1. MgCrAu6 in P4/mmm: r²SCAN density of states at the Fermi level 0.34 per eV per atom
2. Ga1 Ni6 Sc2 in C2/m: r²SCAN ε_2 at 0.5 eV excluding the intraband (Drude) term 82, ε_2 at 0.75 eV excluding the intraband (Drude) term 64, ε_2 at 1 eV excluding the intraband (Drude) term 50, ε_2 at 1.25 eV excluding the intraband (Drude) term 39, ε_2 at 1.5 eV excluding the intraband (Drude) term 32, ε_2 at 2 eV excluding the intraband (Drude) term 20
3. ordered Sr2Mg0.5Zn0.5 in P4/mmm: r²SCAN K_0 18 GPa
4. Mg1 Pd2 in I4/mmm: r²SCAN lightness (L*) 79, CIELAB a* 2, b* 5, CIE 1976 a,b chroma 6